Relaxed structures from a DFT study of gaseous Y(OH)(OiPr)2; name: hydroxodiisopropoxoyttrium

They can include metastable forms and fragments. An ion may have rearranged or come apart. Learned potentials proposed many of the starting structures.

The neutral form of Y(OH)(OiPr)2 (6 C, 15 H, 3 O and 1 Y atoms, singlet), relaxed in ωB97X-D3(BJ):
25
pbc="F F F"
Y -0.265 -0.631 -1.731
O -0.475 -1.369 -3.624
H -0.572 -1.718 -4.507
C 0.558 -3.617 1.12
C -0.577 -2.594 1.066
C -0.569 -1.673 2.286
O -0.489 -1.84 -0.111
H 0.482 -4.254 2.016
H 1.532 -3.099 1.146
H 0.533 -4.264 0.23
H -1.537 -3.149 1.058
H 0.379 -1.112 2.328
H -0.678 -2.244 3.223
H -1.395 -0.948 2.224
C -0.793 3.487 -1.092
C 0.488 2.655 -1.096
C 1.209 2.716 0.251
O 0.195 1.325 -1.425
H -1.294 3.423 -2.07
H -1.485 3.11 -0.32
H -0.583 4.548 -0.879
H 1.165 3.07 -1.871
H 1.483 3.751 0.514
H 0.558 2.314 1.045
H 2.129 2.112 0.221

The cation of Y(OH)(OiPr)2 (6 C, 15 H, 3 O and 1 Y atoms, charge +1, doublet), relaxed in ωB97X-D3(BJ):
25
pbc="F F F"
Y 0.257 -1.131 -2.063
O 2.182 -1.559 -2.207
H 3.088 -1.856 -2.108
C 0.231 -2.474 1.627
C -1.002 -1.881 0.957
C -1.568 -0.688 1.718
O -0.679 -1.487 -0.374
H -0.006 -2.825 2.643
H 1.029 -1.717 1.704
H 0.615 -3.331 1.053
H -1.784 -2.658 0.883
H -0.803 0.099 1.828
H -1.887 -0.988 2.728
H -2.442 -0.27 1.196
C -0.981 2.499 -0.734
C 0.362 2.11 -1.472
C 1.441 1.635 -0.512
O -0.035 1.151 -2.364
H -1.733 2.845 -1.454
H -1.351 1.634 -0.167
H -0.714 3.315 -0.047
H 0.638 3.02 -2.043
H 1.729 2.443 0.175
H 1.074 0.793 0.1
H 2.34 1.321 -1.065

The anion of Y(OH)(OiPr)2 (6 C, 15 H, 3 O and 1 Y atoms, charge -1, doublet), relaxed in ωB97X-D3(BJ):
25
pbc="F F F"
Y 0.426 -0.8 -2.115
O -1.131 -0.917 -3.468
H -1.86 -0.972 -4.079
C 0.578 -3.46 1.337
C -0.381 -2.384 0.814
C -0.487 -1.214 1.801
O 0.022 -1.938 -0.432
H 0.248 -3.862 2.312
H 1.589 -3.035 1.452
H 0.641 -4.29 0.615
H -1.392 -2.848 0.738
H 0.502 -0.74 1.924
H -0.848 -1.543 2.791
H -1.179 -0.451 1.409
C -0.854 2.884 -0.961
C 0.61 2.425 -0.97
C 1.209 2.47 0.44
O 0.72 1.156 -1.509
H -1.268 2.838 -1.981
H -1.451 2.21 -0.323
H -0.959 3.915 -0.581
H 1.181 3.146 -1.599
H 1.176 3.488 0.867
H 0.652 1.789 1.105
H 2.258 2.133 0.413

The neutral form of Y(OH)(OiPr) (3 C, 8 H, 2 O and 1 Y atoms, doublet), relaxed in ωB97X-D3(BJ):
14
pbc="F F F"
Y -0.548 0.491 2.741
O 0.129 2.37 2.936
H 0.48 3.254 2.838
C -0.43 0.565 -1.253
C -0.466 -0.712 -0.416
C 0.773 -1.576 -0.637
O -0.587 -0.39 0.95
H -1.334 1.168 -1.073
H 0.45 1.171 -0.981
H -0.375 0.336 -2.329
H -1.358 -1.299 -0.709
H 1.681 -1.014 -0.361
H 0.861 -1.883 -1.692
H 0.724 -2.483 -0.014

The cation of Y(OH)(OiPr) (3 C, 8 H, 2 O and 1 Y atoms, charge +1, singlet), relaxed in ωB97X-D3(BJ):
14
pbc="F F F"
Y -0.928 0.646 2.582
O 0.458 1.978 2.937
H 1.212 2.574 2.904
C -0.734 0.413 -1.433
C -0.495 -0.713 -0.44
C 0.946 -1.2 -0.421
O -0.855 -0.26 0.878
H -1.783 0.747 -1.406
H -0.078 1.271 -1.211
H -0.515 0.074 -2.457
H -1.168 -1.557 -0.668
H 1.631 -0.371 -0.177
H 1.229 -1.597 -1.407
H 1.081 -2.005 0.318

The anion of Y(OH)(OiPr) (3 C, 8 H, 2 O and 1 Y atoms, charge -1, singlet), relaxed in ωB97X-D3(BJ):
14
pbc="F F F"
Y -0.347 0.473 2.817
O -0.022 2.486 2.848
H 0.128 3.428 2.813
C -0.295 0.599 -1.187
C -0.435 -0.695 -0.379
C 0.684 -1.686 -0.716
O -0.448 -0.423 0.983
H -1.112 1.292 -0.933
H 0.658 1.095 -0.937
H -0.32 0.406 -2.275
H -1.4 -1.169 -0.665
H 1.663 -1.245 -0.464
H 0.68 -1.955 -1.787
H 0.565 -2.604 -0.118
